TaAu6Al [P4/mmm], same cell size and shape as TaPt6Al by r2SCAN+D3(BJ) => density of states within about 0.2 eV of the Fermi level 0.473 states/eV per atom
A15 V3Ir [Pm-3n] by rev-vdW-DF2 => density of states within about 0.2 eV of the Fermi level 0.666 states/eV per atom
NiAgIn [Imma] by LDA => density of states within about 0.2 eV of the Fermi level 0.441 states/eV per atom
Pt3InSb [P-6m2], same cell size and shape as Ni3InSb by r²SCAN => density of states within about 0.2 eV of the Fermi level 0.288 states/eV per atom
ZrCuSi2 [P4/nmm] by PBEsol => density of states within about 0.2 eV of the Fermi level 0.424 states/eV per atom
SrZn2Y [Fm-3m] by r²SCAN => density of states within about 0.2 eV of the Fermi level 0.651 states/eV per atom, mean Fermi velocity 4.867 10⁵ m/s, Drude plasma energy (mean over directions) 4.620 eV, resistivity times mean free path, ρλ (mean over directions) 13.70 10⁻¹⁶ Ω m²
MgNbCo2 [P4/mmm], on the lattice of MgNbPt2 by PBEsol => density of states within about 0.2 eV of the Fermi level 1.001 states/eV per atom
A15 Cr3Ge, -1% (001) biaxial strain by HSE06 => density of states within about 0.2 eV of the Fermi level 0.531 states/eV per atom, energy relative to the unstrained cell 4.395 meV/atom, mean in-plane stress, positive in tension -6.149 GPa